{"formula": "bare TiN(100)", "case": "reaction Ru(acac)2(CO)2 → C12H13O6Ru* + H* (by C-H scission, with the H going to the surface's N; Ru(acac)2(CO)2 = bis(acetylacetonato)dicarbonylruthenium) at a full inhibitor layer of aniline (bound by aniline → C6H6N* + ½ H2; 4.5 per nm²), less one molecule per cell,, 1.78 nm² cell, gas at 10 Pa", "xc": "transition-state theory on r2SCAN+rVV10", "remark": "not checked against measurements; an unconfirmed saddle; with estimated vibrations", "log10 of the attempt frequency for reaction from the adsorbed state in s⁻¹ at 250 °C": 9.7, "log10 k_fwd (k_fwd in s⁻¹, adsorbed reactant) at 250 °C": -7.3}
{"formula": "clean Co(0001)", "case": "reaction [C6H5N]H* + CoCp(CO)2 → [C6H5N]Co(CO)2* + CpH (CoCp(CO)2 = dicarbonyl(cyclopentadienyl)cobalt) at a full inhibitor layer of aniline (bound by aniline → C6H6N* + ½ H2; 2.0 per nm²), A = 1.47 nm², P = 10 Pa", "xc": "transition-state theory on r2SCAN+rVV10", "remark": "not checked against measurements; with estimated vibrations", "log10 of the attempt frequency for reaction from the adsorbed state in s⁻¹ at 250 °C": 11.6, "log10 k_fwd (k_fwd in s⁻¹, adsorbed reactant) at 250 °C": 3.3}
{"formula": "clean W(110)", "case": "reaction Hf(NO3)4 → HfN4O12* (with its ring open) at a full inhibitor layer of butanethiol (bound by BuSH → C4H9S* + ½ H2; 6.1 per nm²), less one molecule per cell,, A = 1.48 nm², P = 10 Pa", "xc": "transition-state theory on r2SCAN+rVV10", "remark": "not checked against measurements; from a constrained structure, not a true saddle; the adsorbed precursor is ionized, so this holds only at about one per cell; the inhibitors move aside, over an unknown barrier; the reference layer relaxed to a lower form; the top is only an upper limit; the top may be a constrained point on the way into the layer; with estimated vibrations", "log10 of the attempt frequency for reaction from the adsorbed state in s⁻¹ at 250 °C": 11.5}
{"formula": "Si0.5Ge0.5(100)-(2×1), with one H on each dimer atom", "case": "reaction Ge-H* + MoF6 → Ge-F* + MoHF5, 1.22 nm² cell, gas at 10 Pa", "xc": "transition-state theory on r2SCAN+rVV10", "remark": "this method missed its lab check on sticking probabilities; a higher saddle may lie on the way; an electron probably moves on adsorption; one random arrangement of the alloy; the path was followed in a higher electronic state; with estimated vibrations", "log10 of the attempt frequency for reaction from the adsorbed state in s⁻¹ at 250 °C": 11.2, "log10 k_fwd (k_fwd in s⁻¹, adsorbed reactant) at 250 °C": 1.8}
{"formula": "clean Cu(111)", "case": "reaction [C6H6N]* + NiCp2 → C5H5* + [C6H6N]Ni(C5H5) (NiCp2 = bis(cyclopentadienyl)nickel) at a full inhibitor layer of aniline (bound by aniline → C6H6N* + ½ H2; 5.4 per nm²), less one molecule per cell,, A = 1.48 nm², P = 10 Pa", "xc": "transition-state theory on r2SCAN+rVV10", "remark": "not checked against measurements; a higher saddle may lie on the way; a lower path may exist; an inhibitor lifts off the surface, over an unknown barrier; from a constrained structure, not a true saddle; with estimated vibrations", "log10 of the attempt frequency for reaction from the adsorbed state in s⁻¹ at 250 °C": 13.1, "log10 k_fwd (k_fwd in s⁻¹, adsorbed reactant) at 250 °C": -16.9}
{"formula": "bare Ru(0001)", "case": "reaction [C4H9S]* + SiH2(NEt2)2 → NEt2* + [C4H9S]SiH2(NEt2) (SiH2(NEt2)2 = bis(diethylamino)silane) at a full inhibitor layer of butanethiol (bound by BuSH → C4H9S* + ½ H2; 5.7 per nm²), 1.57 nm² cell, gas at 10 Pa", "xc": "transition-state theory on r2SCAN+rVV10", "remark": "not checked against measurements; from a constrained structure, not a true saddle; with estimated vibrations", "log10 of the attempt frequency for reaction from the adsorbed state in s⁻¹ at 250 °C": 11.4, "log10 k_fwd (k_fwd in s⁻¹, adsorbed reactant) at 250 °C": -57.1}
{"formula": "W native oxide, modeled as a-WO3 with 4.1 OH/nm²", "case": "reaction Si(nPr)(OMe)3 → Si(nPr)(OMe)2* + OMe* (Si(nPr)(OMe)3 = trimethoxy(propyl)silane), A = 1.46 nm², P = 10 Pa", "xc": "transition-state theory on r2SCAN+rVV10", "remark": "this method missed its lab check on sticking probabilities; a higher saddle may lie on the way; an unconfirmed saddle; from a constrained structure, not a true saddle; one patch of a glass that a learned potential made; with estimated vibrations", "log10 of the attempt frequency for reaction from the adsorbed state in s⁻¹ at 250 °C": 11.2, "log10 k_fwd (k_fwd in s⁻¹, adsorbed reactant) at 250 °C": 1.4}
{"formula": "amorphous HfO2 with 6.7 OH/nm²", "case": "reaction O-H* + HfCp(OMe)3 → O-Hf(OMe)3* + CpH (HfCp(OMe)3 = (cyclopentadienyl)trimethoxohafnium) at a full inhibitor layer of aniline (bound by aniline + OH* → C6H6N* + H2O; 4.2 per nm²), A = 1.19 nm², P = 10 Pa", "xc": "transition-state theory on r2SCAN+rVV10", "remark": "not checked against measurements; from a constrained structure, not a true saddle; one patch of a glass that a learned potential made; with estimated vibrations", "log10 of the attempt frequency for reaction from the adsorbed state in s⁻¹ at 250 °C": 7.3, "log10 k_fwd (k_fwd in s⁻¹, adsorbed reactant) at 250 °C": -27.9}